DFT results

Q: What does r²SCAN on r²SCAN+rVV10 geometries give for a surface Al atom (bonded to 3 O and F, and to C of the adsorbate; 1.4 Å below the adsorbate-free surface's top heavy atom) beside reacted GaMe3 (split into C2H6Ga (on F) and CH3 (on Al)) on amorphous Al2O3 bearing 7.2 fluorine atoms per square nanometer (adsorbed at an areal density of 0.90/nm²) (remark: one small patch, and a learned potential made the glass; the surface is metastable, as it has a lower form; other products may be lower)?
A: The ground-state Bader charge of Al is 2.46 e and the Bader charge of Al with the core hole (hole charge included) is 2.77 e.

Task: estimate the DFT (r2SCAN) result for a Hg_{Al} center in w-aluminium nitride (charge -1, atom: Al with 4 N at 1.83 to 1.91 Å, 3.1 Å from the defect).
Answer: ground-state Bader charge of Al 2.40 e and Δq_Bader(Al) relative to the pristine bulk 0.00 e

Q: What does DFT (r2SCAN) give for interstitial Al in amorphous Ru50Ta50 (initially placed in the largest voids and relaxed, averaged over sites) (remark: a learned potential made the glass)?
A: The Bader charge of Al at the transition state of the easiest hop is 1.45 e, the volume enclosed by the zero-flux surfaces around Al at the lowest-barrier hop's saddle point is 8.1 Å^3, the magnetic moment of Al at the easiest hop's saddle is 0.0 μ_B and the closest-atom distance from Al at the transition state of the lowest-barrier diffusion hop is 2.40 angstrom.

Task: estimate the DFT (r2SCAN) result for an extra Al atom in amorphous InGaZnO4 (charge +3, mean over cells' lowest sites) (remark: a learned potential made the glass).
Answer: Bader charge on the Al atom 2.58 e and total magnetisation 0 μ_B

Q: What does r²SCAN on r²SCAN+rVV10 geometries give for an Al atom (in AlCl2; bonded to 2 Cl, and to 2 O of the surface) of the adsorbed product of the step O-H* + AlCl3 → O-AlCl2* + HCl on a-SiO2 with OH coverage of 4.1 nm⁻² (adsorbed at an areal density of 0.69/nm²) (remark: one small patch, and a learned potential made the glass; the surface is metastable, as it has a lower form; the product may have lower forms)?
A: The ground-state Bader charge of Al is 2.44 e, the Bader charge of Al with the core hole (hole charge included) is 2.76 e and the gain in QTAIM electron population of the adsorbate due to the core hole (exaggerates the charge transfer) is 0.26.

Task: estimate the DFT (r2SCAN) result for Al on C's site in Ta2C (space group P-3m1).
Answer: Bader charge on Al 0.71 e, local magnetic moment on Al 0.0 μ_B, relaxation volume 12.5 Å^3 and nearest Al–Ta separation 2.39 angstrom

Task: estimate the DFT (r2SCAN) result for the Al_{Si}–V_{O} complex in disilicon dinitride oxide (space group Cmc2_1) (charge -1, atom: Al with 3 N at 1.85 to 1.87 Å, part of the defect) (remark: the vacancy's electrons may be shared out unevenly).
Answer: ground-state Bader charge of Al 2.30 e

Q: What does r²SCAN on r²SCAN+rVV10 geometries give for an Al atom (bonded to 3 Cl, and to 2 Ru and Al of the surface) of intact adsorbed AlCl3 on pristine RuAl(110) (adsorbed at an areal density of 1.00/nm²) (remark: at best metastable, as a reacted form is lower)?
A: The ground-state Bader charge of Al is 2.12 e, the Bader charge of Al with the core hole (hole charge included) is 1.58 e and the gain in QTAIM electron population of the adsorbate due to the core hole (exaggerates the charge transfer) is 1.26.